DFT results

Q: What does r²SCAN give for the (102) surface plane of ordered Cd0.5Zn0.5Te (I-42d)?
A: The surface energy is 0.3 J/m2.

Task: estimate the r²SCAN result for the (001) surface plane of YAu6Si2 (P4/mmm).
Answer: surface energy 1.0 J/m2